First-principles data

HISS predicts that Gd3 O1 Sc1 in Pm-3m, #221 (remark: not the ground state) has a bulk elastic modulus of 71 GPa. evGW0@r2SCAN gives C1 Ge2 Si5 in I-42m, #121 (+1.5% shear, axes [110] and [001]) a calculated band gap of 0.80 eV. TASK gives SrPb2Se3 in P-3m1 a calculated band gap of 2.13 eV. GAM predicts that Al1 Cs2 F6 Na1 in Fm-3m, #225 (remark: without LO-TO splitting) has a highest phonon wavenumber at q = 0 (without LO–TO splitting) of 488 cm^-1. DFT (PBEsol) predicts that Be3Mg5S6Se2 in P3m1 has a calculated band gap of 2.43 eV. hybrid DFT (HSE06) predicts that CaMg2Se3 in Immm has a calculated band gap of 3.12 eV. DFT (PBEsol) predicts that Ga7N3Sb4 in R3 has a mean atomic volume of 19.3 Å^3/atom. hybrid DFT (HSE06) gives RuIr in P-6m2 an average DOS within approximately ±0.2 eV of the Fermi level of 0.660 states/eV per atom and an average Fermi velocity of 7.115 10⁵ m/s. DFT-LDA gives Zr in Fm-3m, #225 an average DOS within approximately ±0.4 eV of the Fermi level of 1.361 states/eV per atom. optPBE-vdW gives YAg2 in I4/mmm an average DOS within approximately ±0.2 eV of the Fermi level of 0.428 states/eV per atom, an average Fermi velocity of 5.670 10⁵ m/s, a direction-averaged ωp of 4.508 eV, an ωp (basal plane) of 4.677 eV, a free-carrier plasma energy in the c direction of 4.151 eV and a ρ × λ (directional average) of 15.82 10⁻¹⁶ Ω m². DFT (PBEsol) predicts that Al1 Mg3 in Fmmm, #69 has an average DOS within approximately ±0.4 eV of the Fermi level of 0.422 states/eV per atom and a highest Gamma-point phonon wavenumber of the calculated cell of 281.5 cm^-1. DFT (r2SCAN) predicts that Lu3 O4 Sc1 Se3 in Amm2, #38 (remark: doubtful: the k-mesh, or the interpolation on it, may be too coarse) has a directional harmonic mean hole mass ⟨1/mh*⟩⁻¹ of 0.100 m0. DFT (PBEsol) gives Mg1 Se2 Zr1 in P6_3/mmc, #194 an enthalpy of formation of -1.30 eV/atom. WC predicts that NbRhSn in F-43m has an enthalpy of formation of -0.52 eV/atom. HSEsol predicts that HgMn3STe3 in Amm2 (on the lattice of HgZn3STe3) has a net spin moment of 1.87 μB/atom. DFT-LDA predicts that RbBiTe2 in R-3m has a conduction-band effective mass of 0.13 m0. hybrid DFT (HSE06) predicts that YCuSn in P63mc (on the lattice of YAuSn) has a calculated band gap of 0.00 eV. DFT (PBEsol) predicts that In3P2As in P-3m1 has a bulk elastic modulus of 80 GPa. DFT (r2SCAN) gives zinc-blende Si0.5Ge0.5 (ε_[001] = +3.6%, uniaxial) a softest optical mode frequency at q = 0 (negative if unstable) of 405.7 cm^-1. DFT (PBEsol) gives Nb1 Ta2 W3 in P2/m, #10 a ρ(300 K) of 6.8 μΩ·cm. BLYP predicts that Li1 O2 Sc1 in I4_1/amd, #141 (cell parameters taken from LiAlO2) has a calculated lowest direct bandgap of 3.967 eV. hybrid DFT (HSE06) predicts that N1 Sc6 Sn2 in Fm-3m, #225 has an average DOS within approximately ±0.2 eV of the Fermi level of 0.800 states/eV per atom, a Voigt–Reuss–Hill shear modulus of 39.34 GPa, a Hill Young's modulus EH of 102.5 GPa, a c11 of 120.3 GPa, a c12 of 70.02 GPa and a c44 of 53.13 GPa. DFT-LDA predicts that Co1 Mn1 Ni4 in Pmm2, #25 has a net spin moment of 1.07 μB/atom. SCAN+rVV10 gives Mg1 P1 Sc1 Y2 in P4/mmm, #123 an average DOS within approximately ±0.2 eV of the Fermi level of 0.942 states/eV per atom. hybrid DFT (HSE06) predicts that Cu1 Ru2 Ta1 in I-4m2, #119 has a mean atomic volume of 14.0 Å^3/atom. evGW0@r2SCAN gives O4 Si1 Ti1 in Cmmm, #65 a calculated lowest direct bandgap of 3.296 eV. HSE06+D3 predicts that Br1 H3 Si1 in Cmc2_1, #36 (under 4 GPa) has a mean atomic volume of 13.7 Å^3/atom. optB88-vdW gives C2 Nb3 Si2 V1 in P3m1, #156 an average DOS within approximately ±0.2 eV of the Fermi level of 0.397 states/eV per atom. MACE-MPA-0 (machine-learned potential) gives Ag2 Ge1 Hg1 S4 in I-4, #82 a bulk elastic modulus of 50 GPa. r2SCAN+rVV10 predicts that As1 B1 Ga1 N1 in Amm2, #38 has an enthalpy of formation of -0.35 eV/atom. DFT (PBEsol) predicts that WC-type NbN in P-6m2, #187 (ε_[11-20] = -3%, uniaxial) (remark: without LO-TO splitting) has a highest phonon wavenumber at q = 0 (without LO–TO splitting) of 557 cm^-1. PET-OMat-S (machine-learned potential) predicts that Al2 Fe1 Y1 in Cmcm, #63 has a bulk elastic modulus of 83 GPa.